First-principles data

formula & symmetry & case & method & remark & result \\
\hline
TaRuNiAl & P4mm & - & r²SCAN & without LO-TO splitting & maximum zone-center phonon frequency (no LO-TO splitting) 343 1/cm \\
zinc-blende aluminum phosphide & - & uniaxial [111] strain of +2% & PBEsol & - & average volume per atom 20.7 Å3/atom \\